DFT results

RPBE//rev-vdW-DF2 gives SiCl3N(CH3)2* → SiCl2N(CH3)2* + Cl* on the Si-terminated NbSi2(10-12) surface (remark: the reactant is unbound in this method, so this means little) an activation energy from the adsorbed reactant of 0.91 eV.
RPBE ΔSCF on r2SCAN+rVV10 geometries gives an O atom (bonded to H and C) of intact adsorbed hexafluoroacetylacetone (enol) on bare RuAl(110) surface (coverage 1.00 per nm²) (remark: not checked against measurements) a core-level O 1s binding-energy shift (relative to O bonded to H and C in gaseous Hhfac, after adding the adsorbate-free surface's work function) of -2.94 eV.
RPBE//rev-vdW-DF2 gives the reaction SiI2CH3* → SiICH3* + I* on Si-terminated hexagonal MoSi2(10-11) (remark: the surface itself rearranges) an activation energy from the adsorbed reactant of 0.13 eV.
rev-vdW-DF2 predicts that the reaction N2* → 2 N* on Ir(111) precovered with 7.8 NH per nm² (1.03 nm² cell) (remark: this method missed its lab check on clean surfaces' barriers; the layer rearranges into a higher form than its reference, and a lower one may exist) has an activation energy from the adsorbed reactant of 3.51 eV, a reverse Ea relative to isolated adsorbed products of 1.88 eV, a transition-state level on the energy profile, with the gas-phase reactant as zero of 3.07 eV and a coverage-induced shift of the transition-state energy from its clean-surface value, both relative to the gas phase of 1.25 eV.
scalar-relativistic Hartree-Fock gives a neutral Be atom interacting with a neutral Br atom in vacuum (lowest electronic state found, head-on collision, by centre-of-mass energy) (remark: not checked against measurements) a minimum internuclear distance at a collision energy of 1 eV of 1.473 Å, a minimum internuclear distance at a collision energy of 3 eV of 1.400 Å, a minimum internuclear distance at a collision energy of 10 eV of 1.245 Å, a minimum internuclear distance at a collision energy of 30 eV of 1.031 Å, a minimum internuclear distance at a collision energy of 100 eV of 0.743 Å and a minimum internuclear distance at a collision energy of 300 eV of 0.521 Å.
r2SCAN + SOC gives BaIr2Si2 (P21/c) (r2SCAN structure, axes b < c < a) an average Fermi velocity of 3.59 ×10⁵ m/s.
r2SCAN with a full core hole predicts that a hydroxyl's O at interstitial H (charge +1) in a-In–Ga–Zn–O with cation ratio In:Ga:Zn = 2:1:1 (remark: such values missed their lab check; a learned potential made the glass; some sites aren't minima in HSE06; some sites include a lasting rearrangement of the glass) has a 16-site average of the O K-shell photoabsorption threshold Eth (0.25 Mb crossing, 1 eV smearing, calibrated to the experimental ZnO peak position) of 533.46 eV, a lowest site-resolved O K-edge NEXAFS onset (16 sites, threshold of 0.25 Mb, spectra broadened by 1 eV and calibrated to the experimental peak of ZnO) of 532.90 eV, an O K-edge XANES onset energy (maximum across 16 sites, 0.25 Mb cross-section criterion, 1 eV broadening, energy scale aligned with the measured ZnO peak) of 534.26 eV, a standard deviation (1σ) of the O K-edge absorption onset over 16 sites of 0.39 eV, an O K-edge NEXAFS centroid position (528 to 548 eV, broadened by 1 eV, energy axis calibrated on the experimental ZnO peak, mean of 16 absorbing sites) of 539.37 eV and a lowest of 16 site-resolved oxygen K-edge absorption centroids (taken from 528 to 548 eV, spectra broadened by 1 eV and calibrated to the experimental ZnO peak) of 538.92 eV.
r2SCAN+rVV10 predicts that the reaction Si-O + HF → Si-F + H-O of one molecule with one Si-O bond in amorphous SiO2 structure of typical density obtained via bond-switching moves (mean over 3 typical bonds) (remark: this method missed its lab check on reaction energies; the glass is a bond-switching model) has an energy of reaction from the separated gas molecule and glass, negative when energetically favored of 0.02 eV.
ωB97M-V//ωB97X-D3(BJ) gives gas-phase cleavage of Mo(CO)5⁺ into Mo(CO)4 and CO with charge retention on CO (remark: not checked against measurements; far from the other functionals) a dissociation energy at 0 K of 7.86 eV.
RPBE//r2SCAN+rVV10 predicts that the etch step *WO + *Cl → WOCl(g) (the W is an adatom, and takes Cl from the terrace) on W(110) with 0.9 Cl per nm² on its terrace (1.13 nm² cell) (remark: not checked against measurements) has an E_rxn to the adsorbed product state of 0.97 eV and a ΔE_rxn with the product adsorbed in its lowest-energy form found of -0.70 eV.
r2SCAN with semicore states predicts that a Zn atom (bonded to 5 O at 1.89 to 2.18 Å) in amorphous In-Ga-Zn oxide (In:Ga:Zn = 4:1:1) (defect-free, quenched sample 3) (remark: such values missed their lab check; a learned potential made the glass) has a ⁶⁷Zn quadrupole coupling C_Q (eQV_zz/h) of -15.9 MHz.
r2SCAN+rVV10 on rev-vdW-DF2 geometries predicts that an ordered monolayer of the thiol C12H10S (R-SH → RS* + ½ H2, R = biphenyl-4-yl) on bare Mo(110) substrate (4.77 molecules per nm², 2 per cell) (remark: this kind of calculation missed its lab check; such changes were mostly too negative) has a work function change upon coating of -1.71 eV.
HSE predicts that NbCoSi (Pnma, orthorhombic) (r2SCAN structure, axes b < a < c) has a ballistic conductance per unit area across the (001) plane of 0.158 ×10¹⁵ S/m², a ballistic conductance per unit area across the (100) plane of 0.138 ×10¹⁵ S/m², a ballistic conductance per unit area across the (010) plane of 0.193 ×10¹⁵ S/m², a ballistic conductance per unit area across the (110) plane of 0.176 ×10¹⁵ S/m², a ballistic conductance per unit area across the (101) plane of 0.154 ×10¹⁵ S/m² and a ballistic conductance per unit area across the (011) plane of 0.190 ×10¹⁵ S/m².
HSE06 on r2SCAN geometries gives an In atom (bonded to 5 O; 3.44 Å from the defect) at interstitial H (charge -1; as H on metal; nearest metals Ga at 1.6 Å, Ga at 2.0 Å, Ga at 2.8 Å, Zn at 3.3 Å and In at 3.4 Å) in low-density a-InGaZnO4 (ρ = 4.75 g/cm³) (remark: such values missed their lab check, which had only other elements; a learned potential made the glass; usually not the lowest form at this charge) an indium-115 quadrupolar coupling C_Q of 276 MHz.
r²SCAN gives an In atom (bonded to 6 O; 3.48 Å from the defect) at an O vacancy holding one H (charge +1; as H on metal; the missing O was bonded to 1 In and 2 Ga; nearest metals Ga at 1.8 Å, In at 2.0 Å, Ga at 2.7 Å, Ga at 3.0 Å and In at 3.2 Å) in a-In-Ga-O (cation ratio In:Ga = 1:1) (remark: such values missed their lab check, which had only other elements; a learned potential made the glass) an indium-115 quadrupolar coupling C_Q of -268 MHz and a quadrupole asymmetry parameter η of 0.28.
ωB97M-V//ωB97X-D3(BJ) gives gaseous HfCp2 (name: bis(cyclopentadienyl)hafnium) (remark: a ground state's spin is unsure) an E(cation//cation) − E(cation//neutral) of -0.19 eV.